DFT results

When a Mg<sub>2</sub>Os<sub>4</sub>Si<sub>5</sub>(121) slab in Ibam, no. 72 is calculated with r²SCAN (remark: perhaps lowered by a distortion), the γ<sub>surf</sub> is 1.04 J/m2.
We ran r²SCAN on a Bi<sub>2</sub>CdSe<sub>4</sub>(310) slab in Fd-3m, no. 227 and found that its γ<sub>surf</sub> is 0.32 J/m2.
When the (001) surface of Gd2Ge2O7 in P1 is calculated with r²SCAN, the γ<sub>surf</sub> is 0.94 J/m2.
When a (210) slab of (NO)(BF<sub>4</sub>) (nitrosyl tetrafluoroborate) in P2<sub>1</sub>2<sub>1</sub>2<sub>1</sub>, no. 19 is calculated with r2SCAN+D3, the γ<sub>surf</sub> is 0.20 J/m2.
We ran r²SCAN on a BaPd<sub>3</sub>Sb<sub>4</sub>(110) slab in Cmcm, no. 63 and found that its γ<sub>surf</sub> is 0.51 J/m2.
When an As<sub>2</sub>Mg<sub>2</sub>Zn(112) slab in I4<sub>1</sub>/acd, no. 142 is calculated with r²SCAN, the γ<sub>surf</sub> is 0.44 J/m2.
When a BiFeO<sub>6</sub>PbTi(10-14) slab in R3, no. 146 is calculated with r2SCAN+U, the γ<sub>surf</sub> is 0.99 J/m2.
When a Si<sub>10</sub>Ta<sub>2</sub>W<sub>3</sub>(105) slab in I4/mmm, no. 139 is calculated with r²SCAN, the γ<sub>surf</sub> is 2.25 J/m2.
We ran r²SCAN on the (001) surface of MgPt5Si in P4/mmm and found that its γ<sub>surf</sub> is 1.82 J/m2.
When the (510) surface of Ga4Al2P4S3 in Cmc21 is calculated with r²SCAN, the γ<sub>surf</sub> is 0.64 J/m2.
When an Al<sub>2</sub>RuZr<sub>6</sub>(21-31) slab in P-62m, no. 189 is calculated with r²SCAN, the γ<sub>surf</sub> is 1.88 J/m2.
We ran r²SCAN on an Al<sub>8</sub>Co<sub>2</sub>KSi(100) slab in Cmmm, no. 65 (spin polarisation off) and found that its γ<sub>surf</sub> is 1.40 J/m2.